{"compound": "F-terminated α-Al2O3(0001) (15.3 F/nm²)", "system": "reaction Al(SCH3)2* + F* → Al vacancy + AlF(SCH3)2(g) at a top Al atom (originally bonded to 3 O and 3 F), 1.37 nm² cell", "method": "ωB97M-V//r2SCAN+rVV10", "remark": "not checked against measurements; a state may be metastable", "desorption energy of the etch product [eV]": 2.70}
{"compound": "6-fold site of α-AlF3(01-12)", "system": "reaction AlH3* → Al vacancy + AlH3(g) at a top Al atom (originally bonded to 6 F), 1.92 nm² cell", "method": "r2SCAN+rVV10", "remark": "not checked against measurements", "desorption energy of the etch product [eV]": 4.45}
{"compound": "CoCl2(10-14) carrying one additional CoCl2 formula unit", "system": "reaction Co(NH3)2* + 2 Cl* → CoCl2(NH3)2(g) at the added Co atom (originally bonded to 4 Cl), 1.49 nm² cell", "method": "rev-vdW-DF2//r2SCAN+rVV10", "remark": "not checked against measurements; another spin state is close in energy; its electronic state is in doubt", "desorption energy of the etch product [eV]": 1.57}
{"compound": "SrF2(111)", "system": "reaction Sr(CO)2* + 2 F* → Sr vacancy + SrF2(CO)2(g) at a top Sr atom (originally bonded to 7 F), 1.29 nm² cell", "method": "RPBE//r2SCAN+rVV10", "remark": "not checked against measurements; a state may be metastable", "desorption energy of the etch product [eV]": 3.06}
{"compound": "uncovered monoclinic ZrO2 (-111)", "system": "reaction Zr(CF3COO)4* + 4 H* (on O) → Zr vacancy holding 4 H + Zr(CF3COO)4(g) at a top Zr atom (originally bonded to 6 O), 1.33 nm² cell", "method": "ωB97M-V//r2SCAN+rVV10", "remark": "not checked against measurements; a state may be metastable", "desorption energy of the etch product [eV]": 7.22}
{"compound": "(100) crystal plane of beta-phase ZrF4, as a surface", "system": "reaction Zr(N2H4)* + 4 F* → Zr vacancy + ZrF4(N2H4)(g) at a top Zr atom (originally bonded to 6 F), 1.54 nm² cell", "method": "r2SCAN+rVV10", "remark": "not checked against measurements; a state may be metastable", "desorption energy of the etch product [eV]": 4.32}
{"compound": "fluorinated rutile SnO2(110), with 9.3 F per nm²", "system": "reaction Sn(tfac)2* + 2 F* → Sn vacancy + SnF2(tfac)2(g) (tfac = trifluoroacetylacetonate) at a top Sn atom (originally bonded to 5 O and 1 F), 1.29 nm² cell", "method": "HSE06-D3(BJ)//r2SCAN+rVV10", "remark": "not checked against measurements; a state may be metastable; sensitive to the slab's thickness", "desorption energy of the etch product [eV]": 2.61}
{"compound": "SnF4 surface with (001) orientation", "system": "reaction Sn(acnac)* + 3 F* → Sn vacancy + SnF3(acnac)(g) (acnac = 4-iminopent-2-en-2-olate) at a top Sn atom (originally bonded to 6 F), 1.65 nm² cell", "method": "HSE06-D3(BJ)//r2SCAN+rVV10", "remark": "not checked against measurements", "desorption energy of the etch product [eV]": 4.11}